1. Al2Au3NiZr2 (P3m1): r2SCAN meta-GGA G-modulus 60.5 GPa, Young's modulus 160 GPa, Poisson's ratio 0.32, ρ 10.5 g/cm³, bulk modulus of elasticity 151 GPa, elastic anisotropy index Aᵁ 0.30
2. Pd3Au3Al (Cmmm): r2SCAN meta-GGA imaginary part of the interband dielectric function at 0.5 eV 66, imaginary part of the interband dielectric function at 0.75 eV 35, imaginary part of the interband dielectric function at 1 eV 27, imaginary part of the interband dielectric function at 1.25 eV 21, imaginary part of the interband dielectric function at 1.5 eV 20, imaginary part of the interband dielectric function at 2 eV 15
3. Hf3NZr6 (Cmc2_1): r2SCAN meta-GGA C44 57.8 GPa, C55 59.1 GPa, C66 55.7 GPa
4. Ag2Cu2La (I4/mmm): r2SCAN meta-GGA mean net atomic charge of La from Bader analysis 1.51 e, mean net atomic charge of Cu from Bader analysis -0.42 e, mean net atomic charge of Ag from Bader analysis -0.34 e
5. CrO7SbSr3 (I4mm): r2SCAN+U conduction-band effective mass 0.62 m_0
6. BrGdHN (P6_3mc): HSE06 hybrid DFT calculated minimum direct band gap 5.18 eV
7. C6H12O14P2Zn (P-1): r2SCAN+rVV10 Vzz(Zn) 2.84 ×10²¹ V/m², EFG asymmetry parameter η at the Zn site 0.21, abs(CQ) for Zn 8.39 MHz, highest Zn NQR frequency 2.49 MHz, Vzz(P) -5.28 ×10²¹ V/m², EFG asymmetry parameter η at the P site 0.92
8. Al2LaNdO6 (Imm2): r2SCAN meta-GGA effective mass of electrons along the crystallographic a axis 0.52 m_0, conduction-band effective mass along c 0.67 m_0, electron mass parallel to the b-axis 0.71 m_0
9. Al3CoGe2La3 (P-62m): r2SCAN meta-GGA ΔEf -0.66 eV atom⁻¹
10. CaMg3Zn8 (P3m1): r2SCAN meta-GGA G-modulus 36.8 GPa, Young's modulus 93.7 GPa, Poisson's ratio 0.27, ρ 5.21 g/cm³, bulk modulus of elasticity 68.5 GPa, elastic anisotropy index Aᵁ 0.17
11. Al2BaIrZn (P4/mmm): r2SCAN meta-GGA bandgap calculated with spin–orbit coupling (SOC) 0.00 eV
12. scandium vanadate (ScVO4) (P2_1/c): r2SCAN meta-GGA electron effective mass at 2° from the c axis 0.65 m_0, electron mass parallel to the b-axis 1.3 m_0, effective electron mass at 2° to the a* axis 16 m_0